Calculated properties

Crystal  Functional  Remark  Thermochemical threshold at 0 K [eV]
the gas-phase dissociative ionization e⁻ + TeH(CF3) → Te(CF3) + H⁺ + 2 e⁻  CCSD(T)//ωB97X-D3(BJ)  not checked against measurements  16.34
gas-phase dissociative ionization e⁻ + AlMe2(nPr) → AlMe(nPr)⁺ + CH3 + 2 e⁻  ωB97M-V//ωB97X-D3(BJ)  not checked against measurements  9.37
polar dissociation of an isolated GaH(OH2) molecule to Ga(OH2)⁺ and H⁻ by electron impact  PBE0-D3(BJ)//ωB97X-D3(BJ)  not checked against measurements  7.33
the gas-phase dissociative electron attachment e⁻ + GeH2(OH2) → GeH(OH2)⁻ (as loosely held pieces) + H  CCSD(T)//ωB97X-D3(BJ)  not checked against measurements  1.84